cubic CaGa2O4 (space group Fd-3m), at T = 300 K by r²SCAN => phonon frequency below which 50% of the heat is carried for a grain size of 100 nm 81 1/cm, phonon frequency below which 90% of the heat is carried for a grain size of 100 nm 241 1/cm
trigonal Ba3Nb2MoO9 (space group P-3m1), at T = 600 K by r²SCAN+U => phonon frequency below which 50% of the heat is carried for a grain size of 100 nm 109 1/cm, phonon frequency below which 90% of the heat is carried for a grain size of 100 nm 320 1/cm
cubic CoSc2O4 (space group Fd-3m), at T = 300 K by r²SCAN+U => phonon frequency below which 50% of the heat is carried for a grain size of 100 nm 106 1/cm, phonon frequency below which 90% of the heat is carried for a grain size of 100 nm 253 1/cm
monoclinic Mg3Te2Se (space group Cc), at T = 300 K by r²SCAN+rVV10 => phonon frequency below which 50% of the heat is carried for a grain size of 100 nm 48 1/cm, phonon frequency below which 90% of the heat is carried for a grain size of 100 nm 91 1/cm
tetragonal BaCaGe (space group P4/nmm), at T = 300 K by r²SCAN => phonon frequency below which 50% of the heat is carried for a grain size of 100 nm 67 1/cm, phonon frequency below which 90% of the heat is carried for a grain size of 100 nm 181 1/cm
orthorhombic CdGaON (space group Pca2_1), at T = 600 K by r²SCAN => phonon frequency below which 50% of the heat is carried for a grain size of 100 nm 81 1/cm, phonon frequency below which 90% of the heat is carried for a grain size of 100 nm 208 1/cm
La4Al2O9 (space group P21/c), at 300 K by r²SCAN => phonon frequency below which 50% of the heat is carried for a grain size of 100 nm 51 1/cm, phonon frequency below which 90% of the heat is carried for a grain size of 100 nm 241 1/cm
tetragonal MgInGaTe4 (space group I-4), at T = 300 K by r²SCAN+rVV10 => phonon frequency below which 50% of the heat is carried for a grain size of 100 nm 35 1/cm, phonon frequency below which 90% of the heat is carried for a grain size of 100 nm 68 1/cm
trigonal BaCa2P2 (space group P-3m1), at T = 600 K by r²SCAN+rVV10 => phonon frequency below which 50% of the heat is carried for a grain size of 100 nm 62 1/cm, phonon frequency below which 90% of the heat is carried for a grain size of 100 nm 245 1/cm
marcasite-type OsP2 (space group Pnnm), at T = 300 K by r²SCAN => phonon frequency below which 50% of the heat is carried for a grain size of 100 nm 124 1/cm, phonon frequency below which 90% of the heat is carried for a grain size of 100 nm 326 1/cm
monoclinic Sr3Ta2O8 (space group C2/c), at T = 300 K by r²SCAN => phonon frequency below which 50% of the heat is carried for a grain size of 100 nm 53 1/cm, phonon frequency below which 90% of the heat is carried for a grain size of 100 nm 170 1/cm
Ru2Sb3P (space group Pm), at 600 K by r²SCAN => phonon frequency below which 50% of the heat is carried for a grain size of 100 nm 90 1/cm, phonon frequency below which 90% of the heat is carried for a grain size of 100 nm 166 1/cm
rhombohedral MgGe(BO3)2 (space group R-3), at T = 600 K by r²SCAN => phonon frequency below which 50% of the heat is carried for a grain size of 100 nm 149 1/cm, phonon frequency below which 90% of the heat is carried for a grain size of 100 nm 357 1/cm
cubic Ba2InSbO6 (space group Fm-3m), at T = 300 K by r²SCAN => phonon frequency below which 50% of the heat is carried for a grain size of 100 nm 109 1/cm, phonon frequency below which 90% of the heat is carried for a grain size of 100 nm 321 1/cm
rhombohedral Ag3TaSe3S (space group R3m), at T = 300 K by r²SCAN+rVV10 => phonon frequency below which 50% of the heat is carried for a grain size of 100 nm 24 1/cm, phonon frequency below which 90% of the heat is carried for a grain size of 100 nm 49 1/cm
demicheleite-(Br) (BiSBr), at T = 300 K by r²SCAN+rVV10 => phonon frequency below which 50% of the heat is carried for a grain size of 100 nm 38 1/cm, phonon frequency below which 90% of the heat is carried for a grain size of 100 nm 104 1/cm
monoclinic BaAl2P2 (space group P2_1/c), at T = 600 K by r²SCAN => phonon frequency below which 50% of the heat is carried for a grain size of 100 nm 44 1/cm, phonon frequency below which 90% of the heat is carried for a grain size of 100 nm 178 1/cm
kappa-phase Zr9Mo4O3, at T = 300 K by r²SCAN => phonon frequency below which 50% of the heat is carried for a grain size of 100 nm 81 1/cm, phonon frequency below which 90% of the heat is carried for a grain size of 100 nm 151 1/cm
trigonal La6MnSn2S14 (space group P3), at T = 300 K by r²SCAN => phonon frequency below which 50% of the heat is carried for a grain size of 100 nm 37 1/cm, phonon frequency below which 90% of the heat is carried for a grain size of 100 nm 83 1/cm
clinopyroxene ZnSiO3 (space group C2/c), at T = 300 K by r²SCAN => phonon frequency below which 50% of the heat is carried for a grain size of 100 nm 117 1/cm, phonon frequency below which 90% of the heat is carried for a grain size of 100 nm 494 1/cm
cubic Ca6MnO8 (space group Fm-3m), at T = 300 K by r²SCAN+U => phonon frequency below which 50% of the heat is carried for a grain size of 100 nm 115 1/cm, phonon frequency below which 90% of the heat is carried for a grain size of 100 nm 279 1/cm
triclinic Zr2MoO6 (space group P-1), at T = 300 K by r²SCAN+U => phonon frequency below which 50% of the heat is carried for a grain size of 100 nm 134 1/cm, phonon frequency below which 90% of the heat is carried for a grain size of 100 nm 289 1/cm
AgIrS2 (space group P21/m), at 300 K by r²SCAN => phonon frequency below which 50% of the heat is carried for a grain size of 100 nm 116 1/cm, phonon frequency below which 90% of the heat is carried for a grain size of 100 nm 171 1/cm
trigonal PrCrTeO6 (space group P-31c), at T = 300 K by r²SCAN+U => phonon frequency below which 50% of the heat is carried for a grain size of 100 nm 87 1/cm, phonon frequency below which 90% of the heat is carried for a grain size of 100 nm 323 1/cm
orthorhombic Cd3Zn2TeSe4 (space group Imm2), at T = 300 K by r²SCAN+rVV10 => phonon frequency below which 50% of the heat is carried for a grain size of 100 nm 37 1/cm, phonon frequency below which 90% of the heat is carried for a grain size of 100 nm 103 1/cm
rhombohedral CuIn4SnS8 (space group R3m), at T = 300 K by r²SCAN => phonon frequency below which 50% of the heat is carried for a grain size of 100 nm 40 1/cm, phonon frequency below which 90% of the heat is carried for a grain size of 100 nm 129 1/cm
monoclinic Cu2ZnSnTe3Se (space group Cm), at T = 300 K by r²SCAN+rVV10 => phonon frequency below which 50% of the heat is carried for a grain size of 100 nm 46 1/cm, phonon frequency below which 90% of the heat is carried for a grain size of 100 nm 88 1/cm
orthorhombic TlCoUS3 (space group Cmcm), at T = 300 K by r²SCAN => phonon frequency below which 50% of the heat is carried for a grain size of 100 nm 71 1/cm, phonon frequency below which 90% of the heat is carried for a grain size of 100 nm 118 1/cm
Y2NiMnO6 (space group P21/c), at 600 K by r²SCAN+U => phonon frequency below which 50% of the heat is carried for a grain size of 100 nm 87 1/cm, phonon frequency below which 90% of the heat is carried for a grain size of 100 nm 272 1/cm
tetragonal KNaEuTaO5 (space group P4/nmm), at T = 300 K by r²SCAN => phonon frequency below which 50% of the heat is carried for a grain size of 100 nm 55 1/cm, phonon frequency below which 90% of the heat is carried for a grain size of 100 nm 314 1/cm
monoclinic Pb2CdO2Cl2 (space group C2/m), at T = 300 K by r²SCAN+rVV10 => phonon frequency below which 50% of the heat is carried for a grain size of 100 nm 42 1/cm, phonon frequency below which 90% of the heat is carried for a grain size of 100 nm 297 1/cm
tetragonal CoMnSe2 (space group P-4m2), at T = 300 K by r²SCAN+rVV10 => phonon frequency below which 50% of the heat is carried for a grain size of 100 nm 50 1/cm, phonon frequency below which 90% of the heat is carried for a grain size of 100 nm 115 1/cm